Computed values

| formula | symmetry | method | remark | formation energy [eV/atom] | measured |
|---|---|---|---|---|---|
| tetragonal Ag<sub>2</sub>Al | #139 | RPA@r2SCAN | - | -0.04 | - |
| hexagonal Ti<sub>2</sub>Sn | #194 | optB88-vdW | - | -0.33 | - |
| monoclinic Zr<sub>2</sub>TaSe<sub>4</sub>Te<sub>2</sub> | #12 | r2SCAN | - | -1.15 | - |
| rhombohedral In<sub>3</sub>GaAlSb<sub>5</sub> | #160 | r2SCAN | - | -0.23 | - |
| Ge4SSeTe2 | R3m | r2SCAN | - | 0.06 | - |
| rhombohedral TiMoC | #166 | r2SCAN | - | -0.50 | - |
| trigonal In<sub>2</sub>AlNAs<sub>2</sub> | #156 | r2SCAN | - | -0.31 | - |
| tetragonal AuPO<sub>4</sub> | #82 | PBEsol | - | -1.31 | - |
| monoclinic CdN<sub>6</sub> | #5 | WC | doubtful: it includes the strain energy of another functional's geometry | 0.44 | CdN6 (Pbca): formation enthalpy 107.8 kcal/mol (298 K) |
| tetragonal Ca<sub>3</sub>MgRh<sub>4</sub>N<sub>4</sub> | #121 | PET-MAD-S 1.6 (machine-learned potential) | - | -0.65 | - |
| cubic NbPdCu<sub>4</sub> | #216 | optB86b-vdW | - | -0.08 | - |
| tetragonal Sr<sub>4</sub>Rh<sub>4</sub>PbSi<sub>3</sub> | #107 | PBEsol | - | -0.68 | - |
| tetragonal TiCrRu2Ir4 | P4/mmm | LDA | doubtful: it includes the strain energy of another functional's geometry | -0.35 | - |
| Pt2NiZn | Cmmm | PBEsol | - | -0.33 | - |
| cubic perovskite AgZnF<sub>3</sub> | - | r2SCAN | - | -1.99 | - |
| monoclinic Sr<sub>2</sub>HgO<sub>2</sub>Cl<sub>2</sub> | #12 | PBEsol | - | -2.13 | - |